First-principles data

Q: What does HSE06 hybrid DFT give for a Mo interstitial defect (Moᵢ) in 4H-SiC (4H polytype, charge +3, spin 3/2, about C3v symmetry, nucleus: Si with 4 C at 1.88 to 1.91 Å, 3.69 Å from the atom with the most spin, mean of 3 alike) (remark: the ground state is unsure; the isotropic part lacks core polarization)?
A: The smallest-magnitude principal value of the ²⁹Si hyperfine tensor is -1.96 MHz, the ²⁹Si A-tensor principal component of second-largest magnitude is -2.12 MHz and the largest-magnitude principal value of the ²⁹Si hyperfine tensor is -3.80 MHz.

Q: What does DD-r2SCAN give for Fe on Si's site in Si2N2O (Cmc21) (net spin 4 μB at charge 0 and 5 μB at charge -1) (remark: such values missed their lab check)?
A: The Franck–Condon relaxation energy in charge state 0 after a vertical transition from charge state -1 is 0.89 eV, the Huang-Rhys parameter for charge state 0, from the relaxed geometry of charge state -1 is 12, the effective vibrational quantum ħΩ at charge 0 along the generalized coordinate Q between charge states 0 and -1 is 65 meV, the Franck–Condon relaxation energy in charge state -1 after a vertical transition from charge state 0 is 1.01 eV, the Huang-Rhys parameter for charge state -1, from the relaxed geometry of charge state 0 is 12 and the effective vibrational quantum ħΩ at charge -1 along the generalized coordinate Q between charge states 0 and -1 is 73 meV.

Task: estimate the rev-vdW-DF2 result for the band of the C-H stretch of CH bonded to two C and N (2 modes per cell) at the reacting site after the step SiH3(NiPr2) → SiH3* + NiPr2* on clean (0001) surface of ruthenium (simulation cell of 1.0 nm²) (remark: such values missed their lab check in r2SCAN+rVV10; the product may have lower forms).
Answer: intensity-weighted band center in the harmonic approximation 2605 1/cm

Q: What does r2SCAN+rVV10 give for a short-circuited Ru(0001)/HfO₂(111)/Ru(0001) capacitor with a polar Pca2_1 film (6 cation planes thick, hcp Ru strained to fit the film, abrupt single-domain model, polarization counted from cubic fluorite, with 1 O removed for each outermost cation at its top interface) (remark: not checked against measurements; such voltages were far off in lab checks, mostly with the wrong sign)?
A: The V_bi at D = 0 (top electron barrier minus bottom) is -0.40 V.

Task: estimate the ωB97M-V/SMD//B3LYP-D4 result for the wet-etch reaction in which aqueous HF₂⁻ cleaves the Si-O bond of SiF₃-OPO(OH)₂ (a molecular model of phosphosilicate glass) (plus 3 explicit H2O, etchant conc. 1 M, proceeding associatively) (remark: this method missed its lab check).
Answer: ΔG_RC relative to isolated reactants (T = 25 °C) -22.2 kJ mol⁻¹

Task: estimate the r2SCAN meta-GGA result for an In atom (with a share of the trapped electrons; neighbours O at 2.06, 2.16, 2.18 and 2.43 Å; nearest metal In at 2.85 Å; 2.09 Å from the defect) at an O vacancy holding one H (charge -1; as H on metal; the missing O was bonded to 3 In and 1 Zn; nearest metals In at 2.1 Å, In at 2.1 Å, Zn at 2.2 Å, In at 2.6 Å and Zn at 3.7 Å) in amorphous In-Ga-Zn-O (In:Ga:Zn = 10:1:1) (remark: not checked against measurements; a learned potential made the glass; it may ionize in a larger cell; metals trap two of the electrons, and in HSE06 such forms are almost never as stable as charge +1; without the cell's charged background, about 0.2 eV higher per unit of positive charge; with the core hole its sign may differ).
Answer: In 1s binding energy shift in the initial-state approximation, relative to the In mean in the pristine film 0.21 eV and initial-state chemical shift of the In 1s XPS binding energy from the same atom's defect-free value 0.13 eV

Task: estimate the r2SCAN-D4/SMD//B3LYP-D4 result for the aqueous cleavage of the Ge-Ge bond of GeH-Ge at a corner of a ten-atom cage cut from germanium and capped with H, as on a (111) face (a cluster model of germanium) by HF (3 further explicit waters, etchant at 1 mol/L, dissociative path) (remark: this method missed its lab check).
Answer: ΔG_RC relative to isolated reactants (T = 25 °C) 25.5 kJ mol⁻¹, Gibbs energy of the first transition state relative to the separated reactants (Ge-Ge breaks and H transfer, 25 °C) 169.1 kJ/mol, G_INT − ΣG(isolated reactants) at 25 °C for the bond-broken intermediate with the vacated site unoccupied 155.1 kJ mol⁻¹, ΔG of TS2 vs. separated reactants (Ge–F formation, 25 °C) 164.5 kJ mol⁻¹ and Gibbs free energy of the product complex relative to the separated reactants at 25 °C 53.6 kJ mol⁻¹

Q: What does ωB97M-V/SMD//B3LYP-D4 give for the intermediate of the aqueous Si(OH)₃-OSi(OH)₂F + HF₂⁻ reaction (Si–O cleavage, SiO₂ cluster model) (3 further explicit waters, etchant at 1 mol/L, associative path; at this point: adduct)?
A: The WBI(Si–O_leaving) is 0.55, the q_IAO(central Si) is 1.92 e, the IAO-derived partial atomic charge on the O being displaced is -1.04 e and the Si–F Wiberg index for the newly created bond is 0.46.

Task: estimate the RPBE result for diffusion of N interstitials along the Σ3 (112) symmetric tilt boundary with [11̄0] tilt axis in CsCl-type IrAl (remark: not checked against measurements).
Answer: migration barrier in the easiest direction minus the bulk's, plus the segregation energy -0.85 eV

Task: estimate the PBEsol on rescaled r2SCAN geometries result for a F interstitial defect (Fᵢ) in ZrSi₂ (Cmcm) (in 1 bar HF + 1 bar H₂, provided no compound precipitates) (remark: not checked against measurements).
Answer: log10 of the equilibrium concentration of dissolved F in atoms per host atom at 100 °C -35.9, log10 of the equilibrium concentration of dissolved F in atoms per host atom at 400 °C -22.0 and log10 of the equilibrium concentration of dissolved F in atoms per host atom at 800 °C -15.5

Task: estimate the r2SCAN meta-GGA result for the Pt–Ge complex (Pt_Si–Ge_Si) in c-Si (total magnetic moment 0 μB for q = 0 and 1 μB for q = -1) (remark: the spin is unsure; the pair isn't bound at some charges).
Answer: mass-weighted displacement ΔQ between charge states 0 and -1 2.97 amu^½ Å and largest single-atom relaxation between charge states 0 and -1 0.18 Å

Q: What does LAK with a full core hole on r2SCAN geometries give for an O atom (neighbours Ga at 2.08 Å (which has 4 O), In at 2.09 Å (5 O), In at 2.14 Å (5 O), In at 2.50 Å (6 O); 2.47 Å from the defect) at an O vacancy (charge +2; the missing O was bonded to 1 In, 1 Ga and 1 Zn; nearest metals Ga at 2.2 Å, In at 2.5 Å, Zn at 2.6 Å, In at 3.1 Å and Ga at 3.5 Å) in amorphous In-Ga-Zn-O (In:Ga:Zn = 3:2:1) (1 eV line broadening, absolute energy scale set by the measured peak of ZnO) (remark: not checked against measurements; a learned potential made the glass)?
A: The oxygen K-edge photoabsorption cross section at peak 1 of 3 is 1.21 Mb, the O K-edge absorption cross section at the 2nd of 3 peaks is 0.80 Mb and the σ_abs at the 3rd of 3 O K-edge peaks is 0.40 Mb.

Task: estimate the HSE06 hybrid DFT result for a regular Si-Si bond with added H and F near the interface of SiO2 on Si(001) (model 3) (in the silicon, 1.6 Å away from interface 1) (remark: one site in one model; its depth differs with its charge; not checked against measurements).
Answer: fixed-charge (q = 0) binding energy relative to free H and F atoms, positive if bound 6.71 eV, binding energy (positive if bound) relative to a free H atom and a free F atom (Fermi level at the VBM of Si) 6.71 eV, binding energy (positive if bound) relative to a free H atom and a free F atom (Fermi level at mid-gap of Si) 6.71 eV and binding energy (positive if bound) relative to a free H atom and a free F atom (Fermi level at the CBM of Si) 6.71 eV

Task: estimate the HSE06 on r2SCAN geometries result for an O atom (bonded to 3 In and 1 Ga; 2.59 Å from the defect) at an O vacancy (charge 0; the missing O was bonded to 2 In and 2 Ga; nearest metals In at 1.8 Å, Ga at 1.8 Å, In at 2.1 Å, Ga at 2.3 Å and Ga at 3.7 Å) in a-InGaO (In:Ga = 2:1) (remark: such values missed their lab check; a learned potential made the glass).
Answer: ¹⁷O quadrupole coupling constant (C_Q) 4.15 MHz

Task: estimate the RPBE result for Ni₂Si (Pnma) (Co₂Si prototype, b < a < c setting, [001] tensile loading, other stresses relaxed to zero).
Answer: tensile Cauchy stress σ at a strain of 1% 1.97 GPa, tensile Cauchy stress σ at a strain of 2.5% 4.56 GPa, tensile Cauchy stress σ at a strain of 5% 7.76 GPa, tensile Cauchy stress σ at a strain of 7.5% 9.59 GPa, tensile Cauchy stress σ at a strain of 10% 10.6 GPa and tensile Cauchy stress σ at a strain of 10.6% 10.7 GPa

Task: estimate the rev-vdW-DF2 result for solid Dy(thd)3(bipy) (P1̄ molecular crystal with 2 formula units in the primitive unit cell) (remark: this method missed its lab check on differences between like compounds).
Answer: vibrational zero-point energy of the vapour relative to the solid -5.6 kJ mol⁻¹

Q: What does r2SCAN ΔSCF on r2SCAN+rVV10 geometries give for a surface Co atom (bonded to 9 Co, and to O of the adsorbate; 0.1 Å above the adsorbate-free surface's top heavy atom; one of 4 alike) beside the adsorbed product of the step O2 → O* + O* (O2 dissociates at its O-O bond) on clean (0001) surface of cobalt (surface coverage 1.19 nm⁻²) (remark: the product may have lower forms; about the mean of a spin-split line)?
A: The Co 2p3/2 core-level shift with respect to the substrate line is 0.06 eV, the Co 2p3/2 BE shift from the substrate line (initial-state part only) is 0.05 eV and the final-state contribution to the Co 2p3/2 core-level shift relative to the substrate peak is 0.01 eV.

Task: estimate the DFT (PBEsol) result for ML GeS (structure type: SnS) (in a form that is relaxed from a start with the two planes slid opposite ways, and the metals close together between the chalcogens, on the polar form's lattice) (remark: not checked against measurements).
Answer: energy relative to the polar phase 81.35 meV per 4-atom cell

Q: What does ωB97M-V/SMD//B3LYP-D4 give for Si–Ge bond cleavage in Si(OH)₃-Ge(GeH₃)₃ (a cluster model of SiGe) by OH⁻ in aqueous solution (plus 3 explicit H2O, etchant conc. 1 M, proceeding associatively) (remark: this method missed its lab check; in ωB97M-V/SMD it lies below a neighboring minimum, so is no barrier from that side)?
A: The Gibbs energy at 25 °C of the second transition state, where the silicon–germanium bond breaks, referenced to infinitely separated reactants is -9.3 kJ mol⁻¹.

Q: What does DD-PBE0 on HSE06 geometries give for the Hf–Fe complex (Hf_Ga–Fe_Ga) in monoclinic Ga₂O₃ (+1 charge state, spin-5/2, at Ga sites with 6 and 6 O neighbors at average distances of 2.00 and 2.00 Å respectively, near-C1 symmetry)?
A: The integrated spin density summed over all Fe sites is 4.32 electrons, the integrated spin density summed over all Ga sites is 0.03 electrons, the integrated spin density summed over all Hf sites is 0.00 electrons and the integrated spin density summed over all O sites is 0.65 electrons.

Q: What does PBE0-D3(BJ)/SMD//B3LYP-D4 with no outer waters and a literature proton hydration energy give for the aqueous equilibrium [As(C2H4NO2)(OH)2] + H2O ⇌ [As(C2H4NO2)(OH)3]⁻ + H⁺ (ligand, in any protonation state: glycinate) (remark: the same calculation in ωB97M-V/SMD missed its lab check; the method's mean absolute error on like measurements is 4.1 log units)?
A: The acid dissociation constant (pKa) at 25 °C is 10.1.

Task: estimate the r2SCAN+rVV10 result for a substrate-free TiO₂ film (tetragonal rutile, P42/mnm) with (110) orientation and 6 layers of cations (2×1 cell, bare, doped with 1 N for O and 1 F for O per 38 Å² cell, dopants in the second cation layer) (remark: not checked against measurements).
Answer: mean doping-induced bond-vector change in cation layer 1 from the dopant-side face 0.03 Å, mean doping-induced bond-vector change in cation layer 2 from the dopant-side face 0.15 Å, mean doping-induced bond-vector change in cation layer 3 from the dopant-side face 0.02 Å, mean doping-induced bond-vector change in cation layer 4 from the dopant-side face 0.01 Å, mean doping-induced bond-vector change in cation layer 5 from the dopant-side face 0.00 Å and mean doping-induced bond-vector change in cation layer 6 from the dopant-side face 0.00 Å

Task: estimate the RPBE on rescaled r2SCAN geometries result for interstitial B in Ti2CN (I41/amd) (under 1 bar each of B2H6 and H2, if no compound forms) (remark: not checked against measurements).
Answer: log10 of the equilibrium concentration of dissolved B in atoms per host atom at 100 °C -38.5, log10 of the equilibrium concentration of dissolved B in atoms per host atom at 400 °C -19.0 and log10 of the equilibrium concentration of dissolved B in atoms per host atom at 800 °C -9.9

Task: estimate the LDA on r2SCAN+rVV10 geometries result for an isolated slab with 8 metal-atom layers built from bulk ferroelectric Pca21 ZrO₂ in the (101) orientation (1 N on O sites at the positive face and as many added H⁺ at the negative face per 37 Å² cell, polar c axis) (remark: not checked against measurements; the bare film is only metastable).
Answer: energy change ΔE on adding charges to the faces of the bare film by uptake of NH₃ and loss of H₂O (per pair, negative when favoured) -0.186 eV

Q: What does rev-vdW-DF2 give for the reaction Co(CO)3(NO)* → Co(CO)2(NO)* + CO* on Co/Si-terminated CoSi(100) precovered with 3.4 CO per nm² (1.17 nm² cell) (remark: this method missed its lab check on clean surfaces' barriers; no saddle, as the path falls straight to the products; further bonds break past the saddle)?
A: The apparent barrier along the proposed path, referenced to the gas-phase reactant is -1.92 eV.

Task: estimate the ωB97X-D3(BJ) result for the transition state of the gas-phase abstraction MoHCp(CO)3 + CH3 → MoCp(CO)3 + CH4 (S = 1/2 pathway).
Answer: length of the breaking Mo–H bond 1.73 Å, MBO of the breaking Mo–H bond 0.66, r_C–H (forming bond) 2.02 Å and Mayer bond order of the forming C-H bond 0.18

Q: What does HISS give for an undercoordinated C site (three Si neighbors, one dangling bond) to which Cl has been added near the boundary between Al₂O₃ and 4H-SiC(0001) (depth 1.0 Å in the 4H-SiC, Al₂O₃ on C-face (0001̄), interface 2) (remark: one site in one model; a metastable level in HSE06; a lower structure may be missing; includes a wider rearrangement of the stack; involves a charge that breaks a bond of the interface's own; the carrier is trapped on other atoms nearby; the same calculation in HSE06 missed its lab check)?
A: The ε(0/-2) − E_VBM, 4H-SiC is 1.34 eV and the ε(-1/-2) − E_VBM, 4H-SiC is 0.83 eV.

Q: What does r2SCAN ΔSCF on r2SCAN+rVV10 geometries give for a C atom (in C4H11NSi; bonded to 3 H and C) of reacted SiH3(NEt2) (split into C4H11NSi (on Mo) and 2 × H (on Mo)) on clean (110) surface of molybdenum (surface coverage 0.89 nm⁻²) (remark: its lab check passed, but had no case like this; other products may be lower; the hole is probably overscreened in this small cell; a charge-transfer final state, so the main line may lie higher)?
A: The C 1s BE (vs. E_F, one-point calibration to experiment) is 285.61 eV.

Task: estimate the HSE06 hybrid DFT result for the Ti–F complex (Ti_Hf–F_O) in zircon-type HfSiO₄ (charge 0, spin 1/2, about Cs symmetry, nucleus: Ti with 7 O at 2.01 to 2.33 Å, part of the defect and with the most spin) (remark: transition-metal guests' couplings missed their lab check; much of the isotropic part may be the PAW potential's error; the orbital term is left out, and may be large).
Answer: smallest-magnitude principal value of the ⁴⁷Ti hyperfine tensor 15.7 MHz, ⁴⁷Ti principal hyperfine coupling constant (intermediate in magnitude) 43.2 MHz, ⁴⁷Ti principal hyperfine coupling constant (largest in magnitude) 79.9 MHz and core-polarization (CP) term of the ⁴⁷Ti contact hyperfine interaction 63.7 MHz

Task: estimate the G0W0@ωB97X-D3(BJ)//ωB97X-D3(BJ) result for gaseous SF5 (name: sulfur pentafluoride) (remark: not checked against measurements).
Answer: ionisation energy of occupied level 13, counted from the highest, degenerate levels grouped 39.1 eV

Task: estimate the r2SCAN+rVV10 result for a free-standing (001) film of 6 cation layers cut from polar orthorhombic (Pca21) ZrO2 (polar axis c, 1×2 cell, with 2 × (OH⁻ added on the positive face and H⁺ added on the negative face), doped with 2 La for Zr and 1 O vacancy per 53 Å² cell, dopants in the middle layers) (remark: not checked against measurements; the doped film is only metastable; includes a rearrangement of a face).
Answer: solution energy (hexagonal La₂O₃ consumed, monoclinic ZrO₂ formed) 0.126 eV per La

Q: What does HSE06 hybrid DFT give for Cl on Se's site beside a vacancy of Se in the same plane in free-standing monolayer 2H-MoSe2 (remark: such sites, shapes and spins missed their lab check)?
A: The d_NN(Cl–Mo), q = -1 is 2.46 Å and the Bader net charge on chlorine in charge state -1 is -0.58 e.